formula	space group	case	functional	remark	result
Si(111) slab with every first-layer Si singly terminated by Cl	-	O atom (bonded to 2 Si of the surface; one of 2 alike) of reacted RuO4 (split into ClO2Ru (with Cl from the slab, on Si) and 2 × O (on Si)), coverage = 0.87/nm2	r2SCAN on r2SCAN+rVV10 geometries	other products may be lower	initial-state Bader charge of O (no core hole) -1.61 e; QTAIM charge of O in the presence of the core hole, including the hole's charge -0.95 e; number of electrons gained by the adsorbate on core-hole formation from Bader analysis, which overestimates the charge transfer 0.32; full span of initial-state O 1s XPS shifts within the set of like atoms (highest − lowest) 0.20 eV
Mo(110)-(2×1) with 0.5 ML of O in threefold hollow sites	-	O atom (in ClMoO2; bonded to Mo, and to Mo of the surface) of the adsorbed product of the step MoO2Cl2 → MoO2Cl* + Cl*, coverage = 0.89/nm2	r2SCAN on r2SCAN+rVV10 geometries	the product may have lower forms	initial-state Bader charge of O (no core hole) -0.92 e; QTAIM charge of O in the presence of the core hole, including the hole's charge -0.66 e; number of electrons gained by the adsorbate on core-hole formation from Bader analysis, which overestimates the charge transfer 0.85
hydroxylated bixbyite In2O3(111) surface with 3.4 bridging OH groups per nm²	-	surface O atom (bonded to 2 In, and to C of the adsorbate; 0.7 Å below the adsorbate-free surface's top heavy atom) beside intact adsorbed HCOOH, coverage = 0.56/nm2	r2SCAN on r2SCAN+rVV10 geometries	at best metastable, as a reacted form is lower	initial-state Bader charge of O (no core hole) -1.23 e; QTAIM charge of O in the presence of the core hole, including the hole's charge -0.75 e
hydroxylated m-HfO2(-111) slab with 2.3 singly coordinated and 2.3 bridge-bonded OH groups per nm² of surface	-	surface O atom (bonded to Hf, and to Sb of the adsorbate; accepting an H bond from O; level with the adsorbate-free surface's top heavy atom) beside the adsorbed product of the step O-H* + Sb(NMe2)3 → O-Sb(NMe2)2* + HNMe2, coverage = 0.76/nm2	r2SCAN on r2SCAN+rVV10 geometries	the product may have lower forms	initial-state Bader charge of O (no core hole) -1.26 e
an extra O atom in amorphous W64B20N16	-	in one cell, at the most stable site, with nearby atoms W 2.01, W 2.04, W 2.08, W 2.11 Å away	DFT-r2SCAN	a learned potential made the glass	Bader charge on O -1.25 e; approximate partial volume of O 8.2 Å3; max. displacement u_max of the host atoms (reached by W) 0.80 Å
beta-Ga2O3 (010) (clean surface)	-	surface O atom (bonded to 2 Ga, and to Mo of the adsorbate; 0.2 Å below the adsorbate-free surface's top heavy atom) beside reacted MoF6 (split into F4Mo (on Ga and O) and 2 × F (on Ga)), coverage = 0.73/nm2	r2SCAN on r2SCAN+rVV10 geometries	the surface is metastable, as it has a lower form; other products may be lower	initial-state Bader charge of O (no core hole) -1.05 e
α-cristobalite SiO2(101) with 4.9 NH2 per nm²	-	O atom (bonded to N and Si of the surface) of reacted atomic O (turned into H2NO (with NH2 from the slab, on Si)), coverage 0.61 per nm²	r2SCAN on r2SCAN+rVV10 geometries	one of several forms of this termination; the surface is metastable, as it has a lower form; other products may be lower	initial-state Bader charge of O (no core hole) -1.03 e; QTAIM charge of O in the presence of the core hole, including the hole's charge -0.57 e; number of electrons gained by the adsorbate on core-hole formation from Bader analysis, which overestimates the charge transfer 0.53
LiTaO3	R3c	LiNbO3-type structure	DFT-r2SCAN	-	q_Bader(O), site coordinated by 2 Ta + 2 Li -1.29 e; QTAIM atomic charge of Li surrounded by 6 O 0.90 e
hydroxylated w-ZnO(0001) with a bridging OH coverage of 5.6 nm⁻²	-	surface O atom (bonded to H and Zn, and to In of the adsorbate; 0.5 Å above the adsorbate-free surface's top heavy atom) beside the adsorbed product of the step O-H* + In(acac)3 → O-In(acac)2* + Hacac, coverage = 0.92/nm2	r2SCAN on r2SCAN+rVV10 geometries	the slab has an unscreened polarization field; the product may have lower forms	initial-state Bader charge of O (no core hole) -1.26 e; QTAIM charge of O in the presence of the core hole, including the hole's charge -0.99 e
HfSiO4	I41/amd	La on Hf's site next to interstitial H, charge 0	DFT-r2SCAN	-	q_Bader(O) for one atom 3.0 Å from the defect center -1.48 e; q_Bader(O) for one atom 3.1 Å from the defect center -1.50 e; q_Bader(O) for one atom 3.2 Å from the defect center -1.48 e; q_Bader(O) for one atom 3.3 Å from the defect center -1.50 e; q_Bader(O) for one atom 3.4 Å from the defect center -1.49 e; q_Bader(O) for one atom 3.6 Å from the defect center -1.49 e
uncovered, distorted (100) face of TaN in its cubic phase	-	O atom (bonded to C, and to Ta of the surface; O-C 1.20 Å, O-surface Ta 2.28 Å; one of 2 alike) of intact adsorbed W(CO)6, coverage = 0.65/nm2	r2SCAN on r2SCAN+rVV10 geometries	the thin slab distorts; the surface is metastable, as it has a lower form; a lower magnetic state wasn't used	initial-state Bader charge of O (no core hole) -1.25 e; QTAIM charge of O in the presence of the core hole, including the hole's charge -0.79 e; number of electrons gained by the adsorbate on core-hole formation from Bader analysis, which overestimates the charge transfer 0.82
orthorhombic Hf0.5Zr0.5O2 between TiN(111) electrodes	-	O atom (bonded to 2 Hf at 2.07 to 2.26 Å and 2 Zr at 2.22 Å; 3.2 Å from the defect's centre; 3.7 Å into the orthorhombic Hf0.5Zr0.5O2 from the electrode's outer plane that the polarization points towards) at an O vacancy (4.4 Å into the orthorhombic Hf0.5Zr0.5O2 from the electrode's outer plane that the polarization points towards) in a stack	DFT-r2SCAN	one small model of the interface; the stack's own moments are left out	ground-state atoms-in-molecules (AIM) charge on O -1.39 e
hydroxylated monoclinic ZrO2(-111), with 4.5 bridging OH per nm²	-	O atom (bonded to C and Si, and to Zr of the surface) of intact adsorbed SiMe3(OMe), coverage 0.75 per nm²	r2SCAN on r2SCAN+rVV10 geometries	a bond of the surface opens	initial-state Bader charge of O (no core hole) -1.38 e; QTAIM charge of O in the presence of the core hole, including the hole's charge -0.80 e; number of electrons gained by the adsorbate on core-hole formation from Bader analysis, which overestimates the charge transfer 0.13
hydroxylated hexagonal La2O3(0001), with 10.0 OH per nm²	-	surface O atom (bonded to 5 La; 3.3 Å below the adsorbate-free surface's top heavy atom; one of 2 alike) beside reacted H2S (split into SH (on La) and H (on O)), coverage 0.83 per nm²	r2SCAN on r2SCAN+rVV10 geometries	one of several forms of this termination; the surface is metastable, as it has a lower form; other products may be lower; a little less sure, as it converged slowly	QTAIM charge of O in the presence of the core hole, including the hole's charge -0.86 e
amorphous Si2N2O slab with 1.7 NH2/nm², 3.4 OH/nm² and 3.4 NH/nm² on its surface	-	surface O atom (bonded to H and Si, and to Ga of the adsorbate; donating an H bond to N; 0.9 Å below the adsorbate-free surface's top heavy atom) beside intact adsorbed GaMe3, coverage = 0.85/nm2	r2SCAN on r2SCAN+rVV10 geometries	one small patch, and a learned potential made the glass; the surface is metastable, as it has a lower form	initial-state Bader charge of O (no core hole) -1.47 e; QTAIM charge of O in the presence of the core hole, including the hole's charge -0.92 e
cubic Y2O3	Ia-3	Hf on Y's site next to Si on Y's site, charge 0, on the Y site with 6 O at 2.25 to 2.33 Å	DFT-r2SCAN	-	q_Bader(O) for one atom 3.4 Å from the defect center -1.43 e; q_Bader(O) for one atom 3.8 Å from the defect center -1.44 e; q_Bader(Y) for one atom 4.0 Å from the defect center 2.21 e; q_Bader(Y) for one atom 4.4 Å from the defect center 2.15 e; q_Bader(O) for one atom 4.4 Å from the defect center -1.45 e; q_Bader(Y) for one atom 4.5 Å from the defect center 2.16 e